DFT results

| Compound | Symmetry | System | Theory | Remark | Formation enthalpy [eV] |
|---|---|---|---|---|---|
| SnZnRhRu | F4̄3m | neutral Sn vacancy (VSn), 32-atom cell, from the pure elements | HSE06 | doubtful: it includes the strain energy of another functional's geometry | 5.05 |
| SnGaInAu₃ | P2₁/m | neutral Au vacancy (VAu) (next to 3 Au, 3 Ga, 3 In and 1 Sn), 24-atom cell, from the pure elements | r2SCAN | - | 0.91 |
| Cd₃PbS₄ | Pm | neutral Cd-on-Pb antisite (CdPb), 32-atom cell, from the pure elements | PBEsol | - | -0.72 |
| AlV₄MgC₂ | P6̄m2 | neutral Al-on-vanadium antisite (Al_V) (site 1 of 2), 32-atom cell, from the pure elements | SevenNet-0 (machine-learned potential) | - | 1.33 |